Within rev-vdW-DF2, a sheet of MoSeTe in P-3m1 (3 layers) (remark: doubtful) is found to have an ionization energy of 4.42 eV.